DFT results

| Compound | Space group | Case | Functional | Remark | Result |
|---|---|---|---|---|---|
| TiMo2S3Se3 | Cm | - | PET-OMAD-S (machine-learned potential) | doubtful: it includes the strain energy of another functional's geometry | formation enthalpy -0.92 eV/atom |
| Ag2TeS3 | Cc | (010) surface, 17.0 Å film | HSE06 | - | surface energy γ 0.21 J/m2 |
| Cs2LiBi | Cmcm | neutral Li vacancy, 32-atom cell, from the pure elements | SevenNet-0 (machine-learned potential) | - | E_f 0.75 eV |
| trigonal strontium lanthanum platinum phosphide SrLaPt2P2 | P-3m1, trigonal | neutral platinum vacancy, supercell size: 24 atoms | r2SCAN+SOC | - | DOS near E_F (about ±0.4 eV) 0.287 states/eV per atom |
| Ti4WGe3 | I4/mcm | - | PET-OMAD-S (machine-learned potential) | - | volume 15.3 A^3/atom |
| CaYIr | F-43m | (110) surface, 7.1 Å film | PET-MAD-S 1.6+D3(BJ) (machine-learned potential) | - | surface energy γ 1.16 J/m2 |
| tetragonal LaAgGa2Al intermetallic | I-4m2, tetragonal | (100) surface plane, 8.5 Å thin film | SevenNet-0 (machine-learned potential) | - | surface energy γ 0.88 J/m2 |
| SnGaF5 | C2/c | - | SevenNet-0 (machine-learned potential) | - | formation enthalpy -2.44 eV/atom |